Calculated properties

r²SCAN predicts that the B<sub>Ga</sub>-N<sub>i</sub> complex in wurtzite gallium nitride (charge +3, Cs symmetry, local vibrational mode: the 5th highest of 13, mostly of atoms other than the defect's N and B) has a share of the mode's kinetic energy (on an N 1.45 Å from the defect's B) of 0.29, a share of the mode's kinetic energy (on an N 1.46 Å from the defect's B) of 0.29, a share of the mode's kinetic energy (on an N 1.32 Å from the defect's N, the higher in share of 2 such) of 0.17, a share of the mode's kinetic energy (on an N 1.32 Å from the defect's N, the lower in share of 2 such) of 0.16 and a share of the mode's kinetic energy (on the defect's N) of 0.06. DD-r²SCAN gives the Sc<sub>Hf</sub>-V<sub>O</sub> complex in hafnium oxide (space group Pca2<sub>1</sub>) (in its lowest form at each charge) (remark: the supercell may bias an open shell's anisotropy; not checked against measurements) a slope of the formation energy with tensile biaxial strain in the (001) plane (charge 0) of 46 meV/% and a slope of the formation energy with tensile strain under uniaxial stress along [100] (charge 0) of 24 meV/%. r²SCAN predicts that an O atom (bonded to 2 In and 1 Ga; to 1 In and 2 Ga without the defect; 3.99 Å from the defect) at an O vacancy (charge +2; the missing O was bonded to 2 In, 1 Ga and 1 Zn; nearest metals In at 2.1 Å, Ga at 2.2 Å, In at 2.3 Å, Zn at 2.6 Å and In at 3.2 Å) in amorphous In-Ga-Zn oxide (In:Ga:Zn = 2:3:1) (remark: not checked against measurements; a learned potential made the glass; without the cell's charged background, about 0.2 eV higher per unit of positive charge; with the core hole its sign may differ) has an initial-state O 1s binding-energy shift (relative to its element's mean in the defect-free film) of -0.16 eV and an initial-state O 1s binding-energy shift (relative to the same atom without the defect) of -0.14 eV. RPBE//rev-vdW-DF2 gives the reaction SiClN(C(CH3)(NCH(CH3)2))(CH(CH3)2)* → SiN(C(CH3)(NCH(CH3)2))(CH(CH3)2)* + Cl* on Ni/Si-terminated NiSi(010) (axes b < a < c) (remark: may include a sideways shift of the top layer, which this method favours) an activation barrier from the adsorbed reactant of 0.68 eV. HSE gives H<sub>i</sub> in diamond-cubic germanium (at the measured lattice, charge 0, spin 1/2, about D3d symmetry, nucleus: Ge with 4 Ge at 2.44 to 2.45 Å, 7.66 Å from the atom with the most spin, mean of 6 alike) (remark: this charge is never the stable one; probably depends on the cell's size; the isotropic part lacks core polarization) a principal ⁷³Ge hyperfine value (smallest in size) of -7.91 MHz, a principal ⁷³Ge hyperfine value (middle in size) of -7.94 MHz and a principal ⁷³Ge hyperfine value (largest in size) of -8.30 MHz. r²SCAN with HSE06 band edges predicts that Au on Al's site in luzonite Ga3AlAs4 (space group P-43m) (an ordered alloy, in the growth that favours it most, with chemical potentials relative to the elements of 0 eV for Au and -1.17 eV for Al) (remark: a lower state may be missing; not checked against measurements) has a formation energy with Fermi level at valence band top (charge +1) of 1.77 eV. ωB97M-V//ωB97X-D3(BJ) gives the reactant complex of the gas-phase ligand exchange Ru(CH3)Cp(CO)2 + Al(CH3)3 → Ru(CH3)2(CO)2 + Al(CH3)2Cp (singlet) (remark: not checked against measurements) an enthalpy at 298 K relative to the separated reactants of -36.2 kJ/mol. rev-vdW-DF2//r²SCAN+rVV10 predicts that the reaction O-H* + AlCl3 → O-AlCl2* + HCl (first ligand exchange) on hydroxylated m-ZrO<sub>2</sub>(-111) with 2.3 terminal OH, 2.3 bridging OH and 2.3 H<sub>2</sub>O per nm² (1.33 nm² cell) (remark: not checked against measurements; includes a rearrangement of the surface) has an adsorption energy before reaction (negative if bound) of -3.04 eV. r²SCAN predicts that an O atom (bonded to 2 In, 1 Ga and 1 Zn; 2.86 Å from the defect) at interstitial H (charge +1; as a hydroxyl; nearest metals Ga at 2.3 Å, In at 2.6 Å, In at 2.8 Å, Ga at 3.1 Å and In at 3.2 Å) in a-InGaZnO (In:Ga:Zn = 2:1:1) (remark: not checked against measurements; a learned potential made the glass; includes a lasting rearrangement of the glass; without the cell's charged background, about 0.2 eV higher per unit of positive charge; with the core hole its sign may differ) has an initial-state O 1s binding-energy shift (relative to its element's mean in the defect-free film) of 0.23 eV and an initial-state O 1s binding-energy shift (relative to the same atom without the defect) of 0.15 eV. r²SCAN predicts that an O atom (bonded to 1 In and 3 Zn; 2.68 Å from the defect) at an O vacancy (charge +2; the missing O was bonded to 4 Zn; nearest metals Zn at 2.0 Å, Zn at 2.4 Å, Zn at 2.8 Å, Zn at 2.8 Å and Zn at 3.1 Å) in indium zinc oxide (amorphous, 1 In per 2 Zn) (remark: not checked against measurements; a learned potential made the glass; includes a lasting rearrangement of the glass; without the cell's charged background, about 0.2 eV higher per unit of positive charge; with the core hole its sign may differ) has an initial-state O 1s binding-energy shift (relative to its element's mean in the defect-free film) of 0.42 eV and an initial-state O 1s binding-energy shift (relative to the same atom without the defect) of 0.37 eV. transition-state theory on RPBE//r²SCAN+rVV10 predicts that the etch step PF3(g) → F (on 1 Al) + PF2 (on 1 Al and 1 O), with the surface's Al-O parted (PF3 breaking its P-F bond) on clean α-Al<sub>2</sub>O<sub>3</sub>(0001) surface (1.37 nm² cell) (remark: not checked against measurements) has a log10 of the rate of crossing the barrier in s⁻¹ (from the gas at 1 Torr, per free site, 250 °C) of -3.2 and a log10 of the rate of crossing the barrier in s⁻¹ (from the gas at 1 Torr, per free site, 600 °C) of -1.5. PBEsol + non-self-consistent spin-orbit coupling on rescaled r²SCAN geometries predicts that a free-standing 1.13 nm thick (11-20) film of MoP (space group P-6m2) (7 atomic layers, with 5.6 N atoms/nm² adsorbed in an ordered layer on the top face, 300 K, current along [0001]) (remark: not checked against measurements; functionals differ widely on its moments) has a ballistic conductance per width of 6.96 G₀/nm, a ballistic conductance per cross-sectional area of 0.480 ×10¹⁵ S/m², a ratio to the bulk's ballistic conductance per area of 0.633, a ratio to the bulk's conductivity (at the same constant relaxation time) of 0.231 and a ratio to the clean film's ballistic conductance (along the same crystal direction) of 1.11. ωB97M-V/SMD//B3LYP-D4 predicts that the intermediate in the aqueous cleavage of the Si-C bond of Si(OSiH3)2(OH)-CH3 (a cluster model of a low-k organosilicate) by water (helped by NH3) (3 further explicit waters, etchant at 1 mol/L, associative path; at this point: adduct) has a Si-C Wiberg bond order (bond to the leaving group) of 0.76, an intrinsic atomic orbital charge on the central Si of 1.76 e and an intrinsic atomic orbital charge on the leaving C of -0.91 e. LAK on r²SCAN geometries predicts that an O atom (bonded to 4 In and 1 Zn; 3.10 Å from the defect) at an O vacancy (charge 0; the missing O was bonded to 4 In; nearest metals In at 1.9 Å, In at 2.2 Å, In at 2.3 Å, In at 2.7 Å and In at 3.9 Å) in amorphous In-Ga-Zn oxide (In:Ga:Zn = 4:1:1) (remark: such values missed their lab check; a learned potential made the glass) has a quadrupole coupling C_Q of ¹⁷O of -1.11 MHz. HSE06 on r²SCAN geometries predicts that an O atom (bonded to 4 In; 3.57 Å from the defect) at interstitial H (charge -1; as a hydroxyl; nearest metals Zn at 2.4 Å, In at 2.6 Å, In at 2.9 Å, In at 3.0 Å and In at 3.0 Å) in amorphous In-Zn oxide (In:Zn = 5:1) (remark: such values missed their lab check; a learned potential made the glass; the structure isn't a minimum in HSE06; it may ionize in a larger cell; metals trap two of the electrons, and in HSE06 such forms are almost never as stable as charge +1; includes a lasting rearrangement of the glass) has a quadrupole coupling C_Q of ¹⁷O of -2.05 MHz. HSE06 (relaxed in HSE06) + transition-state theory with r²SCAN prefactors gives interstitial H in amorphous In2O3 (in cells of 150 atoms) (mean over samples) (remark: a learned potential made the glass; the activation energy is too high, to judge by measurements on In-Ga-Zn oxides) a log10 of the defect's diffusivity in cm²/s (charge +1, at 100 °C) of -18.3, a log10 of the defect's diffusivity in cm²/s (charge +1, at 200 °C) of -14.7, a log10 of the defect's diffusivity in cm²/s (charge +1, at 300 °C) of -12.3 and a log10 of the defect's diffusivity in cm²/s (charge +1, at 400 °C) of -10.7. r²SCAN+rVV10 gives the reaction NH3 → NH2* + H* (dissociative adsorption) on bare monoclinic WO<sub>3</sub>(001) (1.08 nm² cell) (remark: the saddle may be that of another motion) a Bader charge of the reacting W atom at the transition state of 3.15 e, a Bader charge of the reacting O atom at the transition state of -1.10 e, a Bader charge of the reacting N atom at the transition state of -1.17 e and a Bader charge of the reacting H atom at the transition state of 0.62 e. harmonic transition-state theory on rev-vdW-DF2 gives the surface reaction MoF<sub>6</sub>_ads → MoF<sub>5</sub>_ads + F_ads on Mo(110) with 10.7 × 10¹⁴ cm⁻² of preadsorbed CO (1.12 nm² cell) (remark: this method missed its lab check on clean surfaces' barriers; may be too fast, as any rise to the separated fragments isn't counted) a log10 of the forward rate constant in s⁻¹ (200 °C) of 9.1, a log10 of the forward rate constant in s⁻¹ (300 °C) of 9.6 and a log10 of the forward rate constant in s⁻¹ (400 °C) of 10.0. DD-PBE0 on HSE06 geometries gives the Al<sub>C</sub>-B<sub>C</sub> complex in cubic diamond (carbon) (charge +1, spin 1/2, about Cs symmetry) (remark: probably depends on the cell's size) a net spin on all the Al atoms of 0.05 electrons, a net spin on all the B atoms of 0.00 electrons and a net spin on all the C atoms of 0.95 electrons. rev-vdW-DF2 predicts that an ordered monolayer of the phosphonic acid C11H23O3P (R-PO(OH)2 → RPO3H* + ½ H2, R = undec-10-enyl) on bare Au(111) (3.43 molecules per nm², 1 per cell) (remark: not checked against measurements; without the herringbone reconstruction) has a reaction energy per molecule (from the uncoated surface and the gas, negative if favourable) of -1.23 eV, a reaction energy per area (from the uncoated surface and the gas, negative if favourable) of -4.2 eV/nm² and a work function of the uncoated surface of 5.46 eV. LAK on r²SCAN geometries predicts that an In atom (bonded to 5 O at 2.03 to 2.32 Å) in a-InGaZnO (In:Ga:Zn = 10:1:1) (defect-free, quenched sample 5) (remark: such values missed their lab check, which had only other elements; a learned potential made the glass) has a quadrupole coupling C_Q of ¹¹⁵In of 314 MHz. r²SCAN gives diffusion of Si along the boundary of a Σ7 (321)[-111] symmetric tilt bicrystal of fcc Rh (remark: this method missed its lab check) an activation energy including any defect formation (along [-111]) of 2.13 eV and an activation energy including any defect formation (along [1-45]) of 2.27 eV. detailed balance with unit sticking on rev-vdW-DF2 predicts that Co(tmeda)Cl2 adsorbed on Co/Si-terminated CoSi2(110) (tmeda: tetramethylethylenediamine) (remark: this method missed its lab check on binding energies; some starts fell apart, so it may be short-lived) has a log10 of the desorption rate constant in s⁻¹ (200 °C) of -5.2, a log10 of the desorption rate constant in s⁻¹ (300 °C) of -0.8 and a log10 of the desorption rate constant in s⁻¹ (400 °C) of 2.2. ωB97X-D3(BJ) gives the saddle point for the gas-phase SiCl(CH<sub>3</sub>)<sub>3</sub> + CH<sub>3</sub>SH → SiCl(CH<sub>3</sub>)<sub>2</sub>(SCH<sub>3</sub>) + CH<sub>4</sub> protonolysis reaction (singlet path) a H-C distance (forming bond) of 1.29 Å and a H-C Mayer bond order (forming bond) of 0.45. PBEsol on HSE06 geometries predicts that the Al<sub>Y</sub>-Ca<sub>Y</sub> complex in C-type yttrium oxide (charge 0, spin 1/2, on the Y site with 6 O at a mean 2.28 Å and the Y site with 6 O at a mean 2.28 Å, about C1 symmetry, nucleus: Ca with 6 O at 2.33 to 2.55 Å, part of the defect, 2.37 Å from the atom with the most spin) (remark: a lower, rearranged state exists; the isotropic part lacks core polarization) has an isotropic ⁴³Ca hyperfine coupling a of 2.08 MHz and an axial ⁴³Ca hyperfine coupling b (A∥ = a + 2b) of -0.14 MHz. rev-vdW-DF2 predicts that AlF adsorbed on Al-terminated NiAl(100) (remark: this method missed its lab check on binding energies) has a harmonic free energy of adsorption at 10 Pa (200 °C) of -1.27 eV, a harmonic free energy of adsorption at 10 Pa (300 °C) of -1.03 eV and a harmonic free energy of adsorption at 10 Pa (400 °C) of -0.80 eV. r²SCAN molecular dynamics gives a knocked-on boron atom in boron nitride (space group F-43m) (bonded to 4 N, 184-atom cell at 0 K, kicked along [0.34 0.92 -1], 49° from pointing at a bonded neighbour, on a line that passes 0.6 Å from the B atom 2.5 Å ahead) (remark: not checked against measurements) an energy stored in the relaxed damage (after a recoil of 74 eV) of 14.16 eV. r²SCAN with HSE06 band edges predicts that Br<sub>F</sub> in alpha-calcium fluoride (in the growth that favours it most, with chemical potentials relative to the elements of -3.53 eV for Br and -6.36 eV for F) (remark: not checked against measurements) has a formation energy with Fermi level at valence band top (charge +1) of 0.24 eV, a formation energy with Fermi level at valence band top (charge 0) of 2.44 eV, a formation energy with Fermi level at valence band top (charge -1) of 11.83 eV and a formation energy with Fermi level in mid gap of 2.44 eV. PBE0-D3(BJ)//ωB97X-D3(BJ) predicts that the product complex of the gas-phase ligand exchange Co(Me-amd)2 + AlCl3 → Co(Me-amd)Cl + Al(Me-amd)Cl2 (quartet; Me-amd: N,N'-dimethylacetamidinate) (remark: not checked against measurements) has an enthalpy at 298 K relative to the separated reactants of -280.1 kJ/mol. PBEsol on HSE06 geometries predicts that the Au<sub>Si</sub>-Li<sub>i</sub> complex in c-silicon (charge -1, spin 1/2, about C1 symmetry, nucleus: Si with 4 Si at 2.33 to 2.36 Å, 5.92 Å from the atom with the most spin) (remark: the isotropic part lacks core polarization) has an isotropic ²⁹Si hyperfine coupling a of -15.8 MHz and an axial ²⁹Si hyperfine coupling b (A∥ = a + 2b) of -3.22 MHz. r²SCAN+rVV10 gives a cluster of 4 Sb atoms on the clean β-Si<sub>3</sub>N<sub>4</sub>(0001) surface (lowest heaped or upright form) (remark: the surface is metastable, as it has a lower form) a shortest Sb-Sb distance within the cluster of 2.86 Å, a shortest distance to a surface N atom of 2.12 Å, a net Bader charge on the cluster of 1.63 e, a net Hirshfeld spin moment on the cluster of 0.0 μB and an adhesion energy against the free cluster frozen in this shape (positive if bound) of 10.85 eV. rev-vdW-DF2 gives the band of the O-H stretch of OH bonded to Hf and Si (one mode per cell) at the reacting site before the step Hf-O-H* + Zr(NMe2)4 → Hf-O-Zr(NMe2)3* + HNMe2 (earlier: HfCl4 binds at O-H and loses Cl as HCl, then H2O replaces the grafted group's Cl with OH, releasing HCl (three times)) on (101) surface of α-cristobalite SiO<sub>2</sub> with 4.9 Q³ silanols/nm² (1.6 nm² cell) (remark: not checked against measurements) an infrared intensity (per cell, field normal to the surface) of 14 km/mol.